DFT results

r²SCAN's bands fitted to HSE06's (with spin-orbit coupling) gives Cs2Te2 in Pbam, #55 (temperature: 600, bands: hse06, doping: 21) a band gap of the bands used, in HSE06 with spin-orbit coupling, negative for an overlap of 1.74 eV.